{"compound": "OH/Nb(110), clean surface", "system": "coverage 0.81 per nm², intact", "method": "r2SCAN+rVV10", "remark": "this method missed its lab check", "adsorption energy E_ads (negative = exothermic) [eV]": -5.20}